DFT results

At the PET-MAD-S 1.6 (machine-learned potential) level, SnHgPb₂Te₄ (R3m) (remark: without LO-TO splitting) shows a highest Γ-point phonon frequency of 124 cm-1.
At the r²SCAN level, HgBaS₂ (R-3m) (remark: without LO-TO splitting) shows a highest Γ-point phonon frequency of 370 cm-1.
At the GGA-PBEsol level, Pb₆SSe₃Te₂ (C2/m) (remark: without LO-TO splitting) shows a highest Γ-point phonon frequency of 161 cm-1.
At the HSE level, Ti2PdNiZn2In2 (P-4m2) (remark: without LO-TO splitting) shows a highest Γ-point phonon frequency of 258 cm-1.
At the PET-OMAD-S (machine-learned potential) level, CdNaKS₂ (I-4m2) (remark: without LO-TO splitting) shows a highest Γ-point phonon frequency of 294 cm-1.
At the MEAM (force field) level, Cu3Au-type Pt₃Ti (at p = 4 GPa) (remark: without LO-TO splitting) shows a highest Γ-point phonon frequency of 313 cm-1.
At the MACE-MPA-0 (machine-learned potential) level, InLaOSe₂ (P4/nmm) (remark: without LO-TO splitting) shows a highest Γ-point phonon frequency of 425 cm-1.
According to GGA-PBEsol, CsCl-type GaCo (at p = 9 GPa) (remark: without LO-TO splitting) has a highest Γ-point phonon frequency of 267 cm-1.